Simulation summary

[r2SCAN+rVV10] rhombohedral Cs4H5Rb [R-3m, No. 166]: elastic shear modulus = 7.2 GPa, modulus of elasticity in tension = 17.7 GPa, negative ratio of transverse to axial strain = 0.23, calculated density = 3.44 g/cm³, bulk modulus = 10.9 GPa, universal anisotropy = 1.6
[DFT (r2SCAN)] monoclinic Ir3Ni7 [C2/m, No. 12]: elastic shear modulus = 108 GPa, modulus of elasticity in tension = 282 GPa, negative ratio of transverse to axial strain = 0.31, calculated density = 13.8 g/cm³, bulk modulus = 247 GPa, universal anisotropy = 0.61
[DFT (r2SCAN)] cubic Ga6La2Ni [Fm-3m, No. 225]: elastic shear modulus = 42.2 GPa, modulus of elasticity in tension = 108 GPa, negative ratio of transverse to axial strain = 0.28, calculated density = 7.09 g/cm³, bulk modulus = 81.7 GPa, universal anisotropy = 0.26
[DFT (r2SCAN)] SnNbO4 [Cm]: elastic shear modulus = 60.8 GPa, modulus of elasticity in tension = 161 GPa, negative ratio of transverse to axial strain = 0.33, calculated density = 5.76 g/cm³, bulk modulus = 156 GPa, universal anisotropy = 0.74